Computed values

* OH adsorbed on Rh(111) precovered with 1.9 (Cp) per nm², 1.57 nm² cell: r²SCAN+rVV10//rev-vdW-DF2 (remark: the same calculation in rev-vdW-DF2 missed its lab check on clean surfaces; the slab's lower magnetic state isn't used; the clean surface's cell may differ in width) ΔE_ads relative to the clean surface (positive = weaker adsorption) 0.05 eV
* V2N (P-31m), Cd on N's site, the lowest of the inequivalent sites, rich limits set by the pure elements or spontaneous vacancies, ignoring other compounds: RPBE on r²SCAN geometries (remark: not checked against measurements) dissolution energy of Cd from bulk Cd (V-rich) 6.29 eV, dissolution energy of Cd from bulk Cd (N-rich) 8.83 eV
* reaction Ir(EtCp)(cod)* → Ir(cyclo[CCH2CH2CHCHCH2CH2CH])(EtCp)* + H* on Ir(111), cod: 1,5-cyclooctadiene: harmonic transition-state theory on r²SCAN+rVV10//rev-vdW-DF2 (remark: the same calculation in rev-vdW-DF2 missed its lab check on barriers; an adsorbate's ring lies on the surface, and has nearly left its metal) log10(k_rev/s⁻¹) at 300 °C, per site at unit coverages -15.0
* Au adatom on Cu(110): DFT (PBEsol) (remark: the same calculation in r2SCAN+rVV10 missed its lab check on metal adatoms) adatom binding energy relative to the free atom (negative = bound) -3.921 eV
* reaction of Hf(OH)₂I₂ with H₂O to form Hf(OH)₃I and HI in the gas phase: ωB97X-D3(BJ) reaction entropy ΔSr (298 K, 1 bar) 10.7 J/(mol K), zero-point energy correction to the reaction enthalpy -12.0 kJ/mol
* Se-substituted polar orthorhombic Hf₀.₅Zr₀.₅O₂ (Pca2_1) with Se on 6.25% of the anion sites, stress-free, one quasi-random Hf16Zr16O60Se4 cell: r²SCAN+rVV10 effective coordination number (ECN) of Se 4.1, d_mean(Se), bond length 2.662 Å
* amorphous HfO₂ film on amorphous SiO₂, interstitial O (charge +2; 1.8 Å into the amorphous HfO2 from the interface; nearest its centre are O at 0.0 Å, Hf at 2.1 Å and Hf at 2.2 Å) in a stack: PBEsol on HSE06 geometries (remark: atoms' shifts narrowly missed their lab check; one small model of the interface; includes a wider rearrangement of the stack; atoms move off their sites) initial-state shift in the 2p binding energy of one silicon atom caused by the defect centered 3.3 Å away 0.65 eV, initial-state O 1s BE shift due to the defect for the atom with the lower of 2 distinct values 3.4 Å from its center 0.53 eV, initial-state O 1s BE shift due to the defect for the atom with the higher of 2 distinct values 3.4 Å from its center 0.63 eV
* wurtzite Zn0.67Mg0.33O with Ga on 8.33% of the cation sites and compensating vacancies on 4.17% of the cation sites, stress-free, one quasi-random Zn26Mg16Ga4O48 cell, uniform polarization reversal through the layered hexagonal structure: r²SCAN+rVV10 (remark: not checked against measurements) barrier height for polarization switching 27.9 meV per formula unit, energy of the polarization-reversed state with respect to the starting state, for a fixed dopant arrangement 17.6 meV per formula unit
* H-covered Si(001)-2×1, strained by −1.5% in its plane, neutral Bi atom on Si's site, 2.29 nm² cell: r²SCAN+rVV10 d̄(Bi–host), ninth layer 2.61 Å, mean bond length of Bi to its host neighbors in the outermost layer, with that site's H taken off 2.70 Å
* the reaction H2* → 2 H* on Ru(0001) precovered with 1.9 hfac per nm², 1.59 nm² cell, hfac: hexafluoroacetylacetonate: RPBE//rev-vdW-DF2 transition-state energy relative to the adsorbed reactant 0.09 eV, Ea of the reverse step, with the products adsorbed apart as the reference 1.01 eV, transition-state energy referenced to the vapor-phase reactant -0.15 eV
* Ge(111):H (1 H per topmost Ge), ordered monolayer of the alkyne C10H18 (Ge-H* + R-C≡CH → Ge-CH=CHR*, R = octyl), 3.61 molecules per nm², 1 per cell: rev-vdW-DF2 (remark: this kind of calculation missed its lab check; such tilts were far too large) tail tilt angle θ from the surface normal 52 °
* gas-phase protolysis Rh(EtCp)(cod) + HCOOH → Rh(HCOO)(cod) + EtCpH, EtCpH: 1-ethylcyclopentadiene, cod: 1,5-cyclooctadiene: r²SCAN-D4//ωB97X-D3(BJ) (remark: the same calculation in ωB97M-V missed its lab check on transition metals' reaction enthalpies) enthalpy of reaction at 298 K 63.0 kJ/mol
* amorphous In-Ga oxide (In:Ga = 1:1), Ga atom (bonded to 4 O; 2.92 Å from the defect) at an O vacancy with one H 3.2 Å away (charge -1; as H on metal; the missing O was bonded to 1 In and 2 Ga; the metals nearest to the vacant site are In at 1.7 Å, Ga at 1.7 Å, Ga at 2.2 Å, Ga at 2.6 Å and Ga at 3.5 Å): LAK on r²SCAN geometries (remark: such values missed their lab check; a learned potential made the glass; metals trap two of the electrons, and in HSE06 such forms are almost never as stable as charge +1; includes a lasting rearrangement of the glass) ⁷¹Ga quadrupole coupling constant (C_Q) 10.0 MHz
* Ce-doped polar orthorhombic ZrO₂ (Pca2₁) with Ce on 6.25% of cation sites, (001) film at +3% biaxial strain, one quasi-random Zr30Ce2O64 cell, uniform polarization reversal with the polar and spacer layers swapping roles: HSE06 on r²SCAN+rVV10 geometries computed bandgap energy (at the transition state) 3.85 eV
* the reaction Mo(CH2CHCH2)4* + O* → Mo(CH2CHCH2)3(CH2CHCH)* + OH* on Mo(110) precovered with 9.1 O per nm², 1.75 nm² cell: rev-vdW-DF2 dTS(C-H), breaking bond 1.72 Å, transition-state H–O distance for the bond being formed 1.08 Å, rigid-slab imaginary frequency at the first-order saddle point, given as a positive number 167 cm⁻¹, net Bader charge of the adsorbate at the transition state -1.69 e, change in forward activation energy on including zero-point energy -0.25 eV
* Sn segregant at the coincidence interface between Ir(111) and β-Si₃N₄(0001), one solute atom per 1.60 nm², matched at 25:3 surface cells, rotated by 30°, Si3N4 strained by 3.2% and 3.2%: DFT (r2SCAN) (remark: not checked against measurements; an idealized interface, with no sites tried inside the Si3N4; the fracture surfaces are metastable; includes a transfer of charge that parted faces wouldn't have) surface segregation energy E_seg^surf relative to substitution in bulk Ir, solute on the Si₃N₄ fracture surface (negative if bound) -0.93 eV
* 2H-WS₂ (P63/mmc) with 6.25% of the S atoms replaced by I (2.3×10²¹ cm⁻³), bulk layered crystal, periodic array of neutral dopants, at the undoped r2SCAN+rVV10 lattice, no spin-orbit coupling: TASK on r²SCAN+rVV10 geometries (remark: not checked against measurements) root-mean-square matrix element for electron scattering by dopants, multiplied by the cell volume, at wavevector transfer 1.14 Å⁻¹ and 0.01 eV from the band edge 55 eV Å³
* N vacancy with added H near the Al₂O₃/GaN(0001) interface, 1.5 Å into the GaN from interface 1, the Ga face, (0001), of GaN against Al2O3: hybrid DFT (HSE06) (remark: one site in one model) total spin moment in charge state +1 1 Bohr magnetons, H–Ga bond length, the shortest bond of the H atom, in charge state +1 1.715 Å, IAO partial charge on H (charge state +1) -0.16 e, highest Hirshfeld atomic spin density, on Ga, q = +1 0.24 Bohr magnetons
* β-Si3N4(0001) with 6.0 NH2 and 6.0 NH per nm², reaction N-H* + SiH2I2 → N-SiH2I* + HI (first ligand exchange), 1.50 nm² cell: RPBE//r²SCAN+rVV10 (remark: r2SCAN+rVV10 missed its lab check on barriers) activation barrier, largest rise from a minimum to a saddle 0.10 eV, reverse activation barrier, largest minimum-to-saddle rise 0.30 eV
* amorphous Ga-Zn oxide (Ga:Zn = 1:5), O atom (bonded to 1 Ga and 3 Zn; 3.71 Å from the defect) at an O vacancy with one H 2.3 Å away (charge -1; as H on metal; the missing O was bonded to 1 Ga and 3 Zn; the metals nearest to the vacant site are Zn at 1.3 Å, Ga at 1.5 Å, Zn at 2.0 Å, Zn at 2.4 Å and Zn at 3.5 Å): HSE06 on r²SCAN geometries (remark: such values missed their lab check; a learned potential made the glass; metals trap two of the electrons, and in HSE06 such forms are almost never as stable as charge +1; the sign means little, as η is near 1) ¹⁷O quadrupole coupling C_Q (eQV_zz/h) -2.18 MHz
* a-In–Ga–Zn–O with cation ratio In:Ga:Zn = 2:3:1, O atom (neighbours Ga at 1.81 Å (which has 4 O), In at 2.11 Å (6 O), In at 2.15 Å (5 O)), defect-free, quenched sample 8, 1 eV broadening, energy scale calibrated to ZnO's measured peak: r²SCAN with a full core hole (remark: such values missed their lab check; a learned potential made the glass) E_onset (O K-edge, σ = 0.25 Mb) 532.15 eV, center of gravity of the O K-edge absorption from 528 to 548 eV 538.27 eV, O K-edge NEXAFS peak position (1st of 4) 533.8 eV, energy of the 2nd of 4 peaks in the O K-edge XANES 538.3 eV, O K-edge absorption peak energy (3rd of 4 peaks) 542.0 eV, location of the 4th of 4 maxima in the O K-edge absorption cross-section 545.3 eV
* bare TiN(100), reaction SiHCl3 → SiHCl2* + Cl* (dissociative adsorption), 1.16 nm² cell: transition-state theory on r²SCAN+rVV10 (remark: this method missed its lab check on barriers) log10 of the rate coefficient in s⁻¹ for crossing the barrier out of the adsorbed state at 100 °C 7.9, log10 of the rate coefficient in s⁻¹ for crossing the barrier out of the adsorbed state at 200 °C 9.1, log10 of the rate coefficient in s⁻¹ for crossing the barrier out of the adsorbed state at 300 °C 9.8, log10 of the rate coefficient in s⁻¹ for crossing the barrier out of the adsorbed state at 400 °C 10.3
* non-crystalline SiO₂ with 4.1 F atoms per square nanometre, etch step (*O)2SiF2 + CF3(g) → (*O)SiF2• + *OCF3 (CF3• breaking the Si-O back bond, from the O side; once the site has reacted with 1 HF), at a site where one Si atom starts bonded to F at 1.56, F at 1.57, O at 1.60, O at 1.60 Å, 1.45 nm² cell: ωB97M-V//r²SCAN+rVV10 with a CCSD(T) cluster correction (remark: not checked against measurements; a structure isn't fully relaxed; one patch of a glass that a learned potential made; one site of one small amorphous model; the surface is metastable, as it has a lower form) adsorption energy of the reactant in the initial state, negative when bound -0.30 eV, reaction energy referenced to the separated reactants 1.06 eV
* amorphous In2O3, O atom (bonded to 4 In at 2.10 to 2.39 Å), defect-free, quenched sample 5: LAK on r²SCAN geometries (remark: such values missed their lab check; a learned potential made the glass) ¹⁷O quadrupole coupling C_Q (eQV_zz/h) 2.01 MHz